{"formula": "Al3Pt4MgCa2", "sg": "P-4m2", "case": "lithium-on-magnesium substitution (LiMg), 1 of 4 replaced", "xc": "AM05", "density of electronic states g(E) within roughly 0.4 eV on either side of the Fermi level [states/eV per atom]": 0.421}
{"formula": "ZnZr8N4", "sg": "P-1", "case": "neutral zirconium monovacancy (VZr) (site 2 of 2), 26 atoms per supercell", "xc": "r2SCAN meta-GGA", "density of electronic states g(E) within roughly 0.4 eV on either side of the Fermi level [states/eV per atom]": 0.571}
{"formula": "AuBa2Te2F2", "sg": "P-4m2", "case": "bromine-on-tellurium substitution (BrTe), 1 of 8 replaced", "xc": "HSE06 hybrid DFT", "density of electronic states g(E) within roughly 0.4 eV on either side of the Fermi level [states/eV per atom]": 0.307}
{"formula": "Sn2AuZr6", "sg": "P31m", "case": "neutral tin-on-zirconium antisite defect (SnZr) (4-fold site), 27 atoms per supercell", "xc": "r2SCAN+SOC", "density of electronic states g(E) within roughly 0.4 eV on either side of the Fermi level [states/eV per atom]": 0.781}